According to DD-RSH-CAM, a Pd atom occupying a Ga lattice site (Pd_Ga) in CuAu-ordered GaAlAs2 (chemically ordered alloy) (remark: less sure for a partly filled d or f shell) has a (0/+) donor level above the valence band of 0.30 eV, a (0/+) donor level below the conduction band of 1.72 eV, a (-/0) acceptor level above the valence band of 0.69 eV, a (-/0) acceptor level below the conduction band of 1.32 eV, a (2-/-) double acceptor level above the valence band of 1.42 eV and a (2-/-) double acceptor level below the conduction band of 0.59 eV. At the HSE06 level, Te on S's site in zinc-blende ZnS (F-43m) (remark: a charge may not be stable; the host's gap may be too narrow) shows a (0/+) donor level above the valence band of 0.07 eV and a (0/+) donor level below the conduction band of 3.31 eV. At the HSE06 level, an Au atom occupying a Ti lattice site (Au_Ti) in tetragonal SrTiO3 (I4/mcm, #140) (M_tot = 0 μ_B at q = -1, M_tot = 1 μ_B at q = -2) (remark: one charge is never the lowest (negative U); depends on the cell's size; may include a distortion of the host itself) shows a (2-/-) double acceptor level above the valence band of 2.51 eV and a (2-/-) double acceptor level below the conduction band of 0.84 eV. At the r²SCAN+rVV10 on r²SCAN geometries level, an interstitial Rh in phosphosilicate glass, one P to every eight Si (averaged over cells with only the lowest-energy site of each counted) (remark: not checked against measurements; the glass is a bond-switching model) shows a (+/2+) double donor level above the valence band of 0.85 eV, a (0/+) donor level above the valence band of 2.99 eV and a (-/0) acceptor level above the valence band of 3.91 eV. According to r²SCAN with HSE06 band edges, Re on Al's site in zinc-blende AlP (F-43m) (remark: spin-orbit coupling matters here, and is left out; less sure for a partly filled d or f shell) has a (+/2+) double donor level above the valence band of 0.49 eV, a (+/2+) double donor level below the conduction band of 1.80 eV, a (0/+) donor level above the valence band of 1.03 eV and a (0/+) donor level below the conduction band of 1.25 eV. At the r2SCAN level, a Zr atom occupying a Ga lattice site (Zr_Ga) in zinc-blende GaP (F-43m, #216) (M_tot = 0 μ_B at q = +1, M_tot = 1 μ_B at q = 0) (remark: this method missed its lab check) shows a (0/+) donor level above the valence band of 1.07 eV and a (0/+) donor level below the conduction band of 0.77 eV. According to DD-RSH-CAM, a Li atom occupying a Zn lattice site (Li_Zn) in Mg1 O2 Zn1 (Pmc21, #26) (chemically ordered alloy) (remark: the host's gap may be too wide; this method missed its lab check) has a (0/+) donor level above the valence band of 1.52 eV, a (0/+) donor level below the conduction band of 4.21 eV, a (-/0) acceptor level above the valence band of 2.36 eV and a (-/0) acceptor level below the conduction band of 3.37 eV. According to HSE06, a Ce atom occupying an Al lattice site (Ce_Al) in YAG (Y3Al5O12) (Wyckoff 16a site, 6-fold coordinated by O, mean neighbour distance 1.92 Å) (remark: less sure for a partly filled d or f shell; the host's gap may be too narrow; not checked against measurements) has a (0/+) donor level above the valence band of 3.75 eV and a (0/+) donor level below the conduction band of 2.53 eV. According to r2SCAN, a C atom occupying a La lattice site (C_La) in A-La2O3 (M_tot = 1 μ_B at q = +2, M_tot = 0 μ_B at q = +1) (remark: the same atoms are lower as another defect; the host itself traps this carrier about as well; this method missed its lab check) has a (+/2+) double donor level above the valence band of 0.02 eV and a (+/2+) double donor level below the conduction band of 4.21 eV. At the G₀W₀@r²SCAN + r²SCAN+rVV10 relaxation energies level, a Mo atom occupying a Sb lattice site (Mo_Sb) in orthorhombic Sb2S3 (Wyckoff position 4c, coordinated by 5 S at an average distance of 2.70 Å) (remark: less sure for a partly filled d or f shell; a charge may not be stable; not converged with the cell's size; not checked against measurements) shows a (2+/3+) triple donor level above the valence band of 0.61 eV. At the r2SCAN level, the W-vacancy pair (W_Hf–Va_O) in monoclinic HfO2 (3-fold Hf-coordinated O site, mean distance 2.08 Å, total magnetic moment 1 μB for q = +3 and 2 μB for q = +2) (remark: the spin is unsure; the pair isn't bound at some charges; this method missed its lab check) shows a (2+/3+) triple donor level above the valence band of 2.22 eV and a (2+/3+) triple donor level below the conduction band of 2.37 eV. At the r2SCAN level, an Au atom occupying an In lattice site (Au_In) in ZB InP (ground-state configuration in each charge state) shows a (2-/-) double acceptor level above the valence band of 0.69 eV, a dε(-1/-2)/dP, referenced to the VBM of 11 meV/GPa and a linear pressure coefficient of E_CBM − ε(-1/-2) of 74 meV/GPa.